When CaCu2S2 (No. 58) is calculated with r²SCAN+rVV10, the formation energy is -1.07 eV atom⁻¹.
We ran HSE06 on KLaAuSb (No. 216) and found that its calculated minimum direct band gap is 1.12 eV.
When ZrMoF6 (I4/mmm) is calculated with r²SCAN, the max. atomic moment is 2.24 μ_B and the μ_0M_s is 0.00 T.
When PBr3Cl14 (R3) is calculated with r²SCAN+D3, the ρ is 2.52 g/cm3.
When HeMnF3 (I4/mcm) is calculated with r²SCAN+U, the formation energy is -2.20 eV atom⁻¹.
We ran PBE on Li3YNiSi2 (P4/nmm) and found that its formation energy is -0.47 eV atom⁻¹.
When Ra2BiTaO6 (No. 148) is calculated with r²SCAN, the ε_elec from r2SCAN is 5.16.
We ran r²SCAN+D4 on SiH3I (No. 36) and found that its ρ is 2.59 g/cm3 and its signed distance to the hull of all other phases (positive above) is 6 meV per atom.
We ran r²SCAN+rVV10 with independent particles and HSE06's gap, at long wavelengths on tetragonal CsAuI3 perovskite (gap: HSE06, wavelength: 589, thickness: 500) and found that its long-wavelength refractive index (IPA) is 3.40 and its long-wavelength birefringence in the independent-particle approximation is 1.482.
When U2N2Te (I4/mmm) is calculated with r²SCAN, the formation energy is -1.67 eV atom⁻¹.
When NaCaAl4 (No. 51) is calculated with r²SCAN, the V/N is 20.9 Å³/atom.
We ran r²SCAN on GdMg4Pd3Ag2 (No. 10) and found that its formation energy is -0.51 eV atom⁻¹.
We ran r²SCAN on Ba2GaTaO6 (No. 225) and found that its ρ is 7.88 g/cm3, its signed distance to the hull of all other phases (positive above) is -13 meV per atom and its cohesive energy E_c is 6.20 eV atom⁻¹.
When YNi5Ge3 (No. 63) is calculated with r²SCAN, the V/N is 14.3 Å³/atom.
When BaAc2O4 (I-42d) is calculated with HSE06, the calculated band-gap energy is 5.03 eV.
When TlZnGaO4 (No. 160) is calculated with r²SCAN, the relative mass loss Δm/m_0 for the first O2 release step is 3.0 %.
We ran r²SCAN+rVV10 on ordered KTe0.5Se0.5 (No. 156) and found that its ρ is 3.15 g/cm3, its signed distance to the hull of all other phases (positive above) is 36 meV per atom and its cohesive energy E_c is 2.80 eV atom⁻¹.
When Ruddlesden-Popper SrLa2Al2O7 (I4/mmm) is calculated with PBE0, the V/N is 12.0 Å³/atom.
When MnFeO2 (No. 12) (gap: own, wavelength: 589, thickness: 500) is calculated with r²SCAN+U, the calculated absorption onset offset E_onset − E_g is 1.46 eV, the calculated Kane energy at the minimum direct band gap is 0.00 eV, the refractive index at a wavelength of 589 nm is 2.31 and the double refraction for 589 nm light is 0.036.
In experiments on FeAlO3 (orthorhombic, Pna21), the saturation moment per atom is 0.08 μB (powder, approximate, spontaneous magnetization per Fe). We ran r²SCAN+U on FeAlO3 (No. 161) and found that its magnetization M is 0.00 μB per atom.
We ran r²SCAN on Rb2MgFeF6 (No. 139) and found that its max. atomic moment is 3.43 μ_B, its μ_0M_s is 0.00 T and its energy gain of the FM state over the most stable alternative spin configuration is -1 meV per magnetic atom.
When AgHgTeI (No. 51) is calculated with r²SCAN+rVV10, the ρ is 6.94 g/cm3, the signed distance to the hull of all other phases (positive above) is 15 meV per atom and the cohesive energy E_c is 2.19 eV atom⁻¹.
As measured, BaS (Fm-3m) has a band gap of 3.81 eV (NaCl type, single crystal, 2 K, indirect, X conduction band to Γ valence band). We ran r²SCANh on rock-salt BaS (Fm-3m) and found that its calculated band-gap energy is 3.15 eV.
When Sc3Co (No. 12) is calculated with PBEsol, the formation energy is -0.21 eV atom⁻¹.
When Co2VO5 (No. 2) is calculated with PBE, the V/N is 9.4 Å³/atom.
We ran r²SCAN on calcium borohydride (No. 5) and found that its V/N is 9.1 Å³/atom.
When α-gallium germanium telluride is calculated with r²SCAN+rVV10, the magnetization M is 0.00 μB per atom.
When Na4OI2 (No. 139) is calculated with HSE06, the calculated minimum direct band gap is 3.64 eV, the ρ is 3.45 g/cm3 and the signed distance to the hull of all other phases (positive above) is -8 meV per atom.
We ran r²SCAN+rVV10 on Ti2RuBeP2 (No. 115) and found that its V/N is 12.7 Å³/atom.
We ran rev-vdW-DF2 on yttrium oxybromide (No. 129) and found that its formation energy is -3.08 eV atom⁻¹.
We ran r²SCAN on Mn2CuGa (No. 123) and found that its ρ is 7.36 g/cm3 and its density of states at the Fermi level is 0.43 per eV per atom.
When Na6CuPd2O6 (Immm) is calculated with r²SCAN (remark: the magnetic order is undecided), the magnetization M is 0.07 μB per atom.